Tm-doped polar orthorhombic Hf$_{0.5}$Zr$_{0.5}$O$_{2}$ (Pca2₁) with Tm on 18.8% of cation sites and charge-compensating vacancies on 4.69% of O sites, stress-free, one quasi-random Hf13Zr13Tm6O61 cell, uniform polarization reversal through the tetragonal structure / HSE06 on r2SCAN+rVV10 geometries (remark: not checked against measurements; the polar phase is strongly distorted; the tetragonal structure is distorted; the reversed state isn't stable) / barrier to reach the tetragonal phase: 15.2 meV per formula unit